1. gallium antimonide (110) (F-43m)/hafnium silicate (100) (I4₁/amd) junction: r2SCAN+rVV10 separation work 0.686 J/m2, minimum distance across the interface d_min 2.06 Å, interfacial dipole energy 0.00812 eV
2. lanthanum copper oxysulfide (001) (P4/nmm)/BaZrN₂(001) (P4/nmm) junction, coincidence cell 2: r2SCAN+rVV10 separation work 1.65 J/m2, minimum distance across the interface d_min 1.76 Å, interfacial dipole energy 2.71 eV
3. NaInS₂(10-14) (R-3m)/bismuth telluride (0001) (R-3m) junction: r2SCAN+rVV10 separation work 0.298 J/m2, minimum distance across the interface d_min 3.30 Å, interfacial dipole energy 0.103 eV
4. neodymium monoselenide (100) (Fm-3m)/RbLuSe₂(0001) (R-3m) junction: r2SCAN+rVV10 (remark: this method failed a lab check: work of separation) separation work 0.194 J/m2
5. potassium zinc fluoride (100) (Pm-3m)/molybdenum diselenide (0001) (P6₃/mmc) junction: r2SCAN+rVV10 separation work 0.452 J/m2, minimum distance across the interface d_min 2.85 Å, interfacial dipole energy 0.458 eV
6. TcP₃(100) (Pnma)/zinc oxide (10-10) (P6₃mc) junction: r2SCAN+rVV10 separation work 1.52 J/m2, minimum distance across the interface d_min 1.70 Å, interfacial dipole energy 0.578 eV
7. molybdenum diboride (10-11) (R-3m)/strontium telluride (100) (Fm-3m) junction: r2SCAN+rVV10 (remark: this method failed a lab check: work of separation) separation work 1.30 J/m2
8. Pt₂Ge₃(100) (Pnma)/diplatinum silicide (101) (I4/mmm) junction: r2SCAN+rVV10 separation work 2.52 J/m2, minimum distance across the interface d_min 2.43 Å, Φ(Pt₂Ge₃) − Φ(Pt₂Si) -0.412 eV
9. aluminum(111) (Fm-3m)/molybdenum disulfide (0001) (P6₃/mmc) junction: r2SCAN+rVV10 (remark: this method failed a lab check: work of separation) separation work 0.478 J/m2
10. NdHg(110) (Pm-3m)/RbErO₂(10-14) (R-3m) junction: r2SCAN+rVV10 (remark: this method failed a lab check: work of separation) separation work 0.997 J/m2
11. indium sulfide (001) (I4₁/amd)/strontium titanate (100) (Pm-3m) junction: r2SCAN+rVV10 separation work 1.03 J/m2, minimum distance across the interface d_min 2.22 Å, interfacial dipole energy 2.96 eV
12. NdGa₂(10-11) (P6/mmm)/Cu₂CdSiTe₄(110) (I-42m) junction, coincidence cell 2: r2SCAN+rVV10 (remark: this method failed a lab check: work of separation) separation work 1.22 J/m2